Compound	System	Functional	Remark	Voronoi spin population of the atom [electrons]	Integrated s spin density inside the atomic PAW sphere [electrons]	p-projected spin magnetization within the atom's PAW sphere [electrons]
Si-I	point defect Ni_Si, charge +1, spin 1/2, about C3v symmetry, nucleus: Si with 4 Si at 2.35 to 2.37 Å, 5.99 Å from the atom with the most spin, mean of 3 alike	HSE06	sensitive to the k-mesh	0.011	0.001	0.004